First-principles data

Q: What does CCSD(T) with measured sublimation enthalpies give for the reaction Ru(dmbd)(CO)3(g) + 12 H2O(g) → Ru(s) + 6 CO2(g) + 3 CO(g) + 17 H2(g) (dmbd: 2,3-dimethylbutadiene)?
A: The reaction enthalpy at 298 K is 7.37 eV.

Task: estimate the ωB97M(2) with measured sublimation enthalpies result for the reaction PtF6(g) + 3 chd(g) → Pt(s) + 3 C6H6(g) + 6 HF(g) (chd: 1,3-cyclohexadiene) (remark: the same calculation in ωB97M-V missed its lab check).
Answer: reaction enthalpy at 298 K -11.53 eV

Task: estimate the CCSD(T) with measured sublimation enthalpies result for the reaction of Mo(C6H6)2 gas with 15 O2 gas to form solid molybdenum, 12 CO2(g) and 6 H2O(g).
Answer: reaction enthalpy at 298 K -67.06 eV

Task: estimate the ωB97M-V with measured sublimation enthalpies result for the reaction W(C6H6)2(g) + 3 N2H4(g) → W(s) + C6H6(g) + 6 HCN(g) + 6 H2(g) (remark: this method missed its lab check).
Answer: reaction enthalpy at 298 K 2.34 eV

Task: estimate the ωB97M(2) with measured sublimation enthalpies and rev-vdW-DF2's formation energy of the solid result for the reaction Ni(iPr-amd)2(g) + AlH3(N(CH3)3)(g) → NiAl(s) + 2 CH3CH(CH3)NC(CH3)NC(CH3)CH3(g) + N(CH3)3(g) + 5/2 H2(g) (iPr-amd: N,N'-diisopropylacetamidinate) (remark: the same calculation in ωB97M-V missed its lab check).
Answer: reaction enthalpy at 298 K -0.24 eV

Q: What does ωB97M(2) with measured sublimation enthalpies give for the reaction Ni(Me-amd)2(g) + 2/5 (CH3)3CNH2(g) → Ni(s) + 16/5 CH3NHCHCH2(g) + 3/5 N2(g) (Me-amd: N,N'-dimethylacetamidinate) (remark: the same calculation in ωB97M-V missed its lab check)?
A: The reaction enthalpy at 298 K is 1.55 eV.

Task: estimate the CCSD(T) with measured sublimation enthalpies and rev-vdW-DF2's formation energy of the solid result for the reaction 5 Al(CH3CH(CH2)CH3)3(g) + NiCp2(g) → NiAl3(s) + 2 Al(CH3CH(CH2)CH3)2Cp(g) + 11 CH3C(CH2)CH3(g) + 11/2 H2(g).
Answer: reaction enthalpy at 298 K 4.57 eV

Task: estimate the ωB97M-V with measured sublimation enthalpies and rev-vdW-DF2's formation energy of the solid result for the reaction 1/2 [Cu(Me-amd)]2(g) + 2 [AlH(CH3)2]2(g) → CuAl(s) + Al(Me-amd)(CH3)2(g) + 2 Al(CH3)3(g) + 2 H2(g) (Me-amd: N,N'-dimethylacetamidinate) (remark: this method missed its lab check).
Answer: reaction enthalpy at 298 K -1.23 eV

Q: What does CCSD(T) with measured sublimation enthalpies and rev-vdW-DF2's formation energy of the solid give for the reaction 2 NiCp2(g) + 3 Al(C2H5)3(g) → Ni2Al3(s) + 4 CpH(g) + 9 C2H4(g) + 5/2 H2(g)?
A: The reaction enthalpy at 298 K is 3.47 eV.

Task: estimate the ωB97M-V with measured sublimation enthalpies and rev-vdW-DF2's formation energy of the solid result for the reaction 5 MoH2Cp2(g) + 3 SiCl4(g) + 28/3 H2(g) → Mo5Si3(s) + 50/3 CH3CCH(g) + 12 HCl(g) (remark: this method missed its lab check).
Answer: reaction enthalpy at 298 K 22.92 eV

Task: estimate the ωB97M-V with measured sublimation enthalpies and rev-vdW-DF2's formation energy of the solid result for the reaction Ti(N(CH3)2)3Cp(g) + 2 SiH3Cl(g) → TiSi2(s) + CpH(g) + 3 CH3NCH2(g) + 3 H2(g) + 2 HCl(g) (remark: this method missed its lab check).
Answer: reaction enthalpy at 298 K 4.35 eV

Task: estimate the ωB97M-V with measured sublimation enthalpies and rev-vdW-DF2's formation energy of the solid result for the reaction Co(Me-amd)2(g) + 2 SiH3CH3(g) → CoSi2(s) + 2 CH3CHNCH3(g) + C2H4(g) + 2 HCN(g) + 5 H2(g) (Me-amd: N,N'-dimethylacetamidinate) (remark: this method missed its lab check).
Answer: reaction enthalpy at 298 K 2.15 eV

Task: estimate the ωB97M(2) with measured sublimation enthalpies and rev-vdW-DF2's formation energy of the solid result for the reaction ScCl3(g) + 7/2 Si2Cl6(g) → ScSi(s) + 6 SiCl4(g) (remark: the same calculation in ωB97M-V missed its lab check).
Answer: reaction enthalpy at 298 K -0.63 eV

Q: What does ωB97M(2) with measured sublimation enthalpies and rev-vdW-DF2's formation energy of the solid give for the reaction MoBr4(g) + 3/2 Si2H6(g) → MoSi2(s) + SiBr4(g) + 9/2 H2(g) (remark: the same calculation in ωB97M-V missed its lab check)?
A: The reaction enthalpy at 298 K is -4.94 eV.

Task: estimate the ωB97M-V with measured sublimation enthalpies result for the reaction Co(Me-amd)2(g) + 7 CH3CH(CH3)OH(g) → Co(s) + 7 CH3C(CH3)O(g) + 2 N2(g) + 8 CH4(g) (Me-amd: N,N'-dimethylacetamidinate) (remark: this method missed its lab check).
Answer: reaction enthalpy at 298 K -3.46 eV

Q: What does ωB97M-V with measured sublimation enthalpies and rev-vdW-DF2's formation energy of the solid give for the reaction Cu(hfac)(vtms)(g) + 7/6 [AlH(CH3)2]3(g) → CuAl2(s) + Al(hfac)(CH3)2(g) + 1/2 Al(CH3)3(g) + vtms(g) + 7/2 CH4(g) (hfac: hexafluoroacetylacetonate, vtms: vinyltrimethylsilane, SiC5H12) (remark: this method missed its lab check)?
A: The reaction enthalpy at 298 K is -3.09 eV.

Task: estimate the ωB97M(2) with measured sublimation enthalpies result for the reaction Ir(hfac)(CO)2(g) + 1/2 SiH4(g) → Ir(s) + 1/2 SiH3OC(CF3)(CHC(CF3)(O))(g) + 1/2 Hhfac(g) + 2 CO(g) (Hhfac: hexafluoroacetylacetone (enol), hfac: hexafluoroacetylacetonate) (remark: the same calculation in ωB97M-V missed its lab check).
Answer: reaction enthalpy at 298 K 1.06 eV

Q: What does ωB97M(2) with measured sublimation enthalpies and rev-vdW-DF2's formation energy of the solid give for the reaction 9 Cu(P(CH3)3)Cp(g) + 7 Al(CH3)3(g) → Cu9Al4(s) + 3 Al(CH3)2Cp(g) + 6 CpH(g) + 9 P(CH3)3(g) + 15/2 C2H4(g) + 9/2 H2(g) (remark: the same calculation in ωB97M-V missed its lab check)?
A: The reaction enthalpy at 298 K is 6.66 eV.

Q: What does CCSD(T) with measured sublimation enthalpies give for the net deposition reaction RhF6 (g) + 3⁄2 SiH4 (g) -> Rh (s) + 3⁄2 SiF4 (g) + 3 H2 (g)?
A: The reaction enthalpy at 298 K is -18.96 eV.

Q: What does ωB97M(2) with measured sublimation enthalpies and rev-vdW-DF2's formation energy of the solid give for the reaction 2 Co(acac)3(g) + 9 Al(CH3)3(g) → Co2Al9(s) + 9/2 CH3CHCH2(g) + 15/2 C2H4(g) + 12 CO(g) + 33/2 CH4(g) (acac: acetylacetonate) (remark: the same calculation in ωB97M-V missed its lab check)?
A: The reaction enthalpy at 298 K is 6.22 eV.

Task: estimate the CCSD(T) with measured sublimation enthalpies and rev-vdW-DF2's formation energy of the solid result for the RuF5 + AlH(CH3)2 reaction RuF5(g) + 4 AlH(CH3)2(g) → RuAl(s) + 2 Al(CH3)2F(g) + AlF3(g) + 4 CH4(g).
Answer: reaction enthalpy at 298 K -18.34 eV

Task: estimate the ωB97M(2) with measured sublimation enthalpies and rev-vdW-DF2's formation energy of the solid result for 5 Ti(N(CH3)2)4(g) + 4 SiHCl3(g) → Ti5Si4(s) + 20 CH3NCH2(g) + 6 H2(g) + 12 HCl(g) (remark: the same calculation in ωB97M-V missed its lab check).
Answer: reaction enthalpy at 298 K 30.50 eV